Hf2ZrTiIr8Zn4 in Imm2 was studied in LDA (remark: doubtful: it includes the strain energy of another functional's geometry), where its mixing energy relative to HfTiIr4Zn2 and HfZrIr4Zn2 in the I-4m2 structure equals 4.314 meV atom⁻¹.